Computed values

When Ba2Pt6InGa [R-3m] is calculated with r²SCAN, the field gradient Vzz (Ba) is -6.96 ×10²¹ V/m², the field gradient's asymmetry (Ba) is 0.01, the quadrupole coupling size (Ba) is 39.7 MHz, the highest NQR line (Ba) is 19.8 MHz, the field gradient Vzz (In) is -23.4 ×10²¹ V/m² and the field gradient's asymmetry (In) is 0.00.
When Y3Ni2Sn3 [Cmcm] is calculated with r²SCAN, the colour CIELAB (L*) is 73, the colour CIELAB (a*) is 2, the colour CIELAB (b*) is 1 and the colour CIELAB (C*) is 2.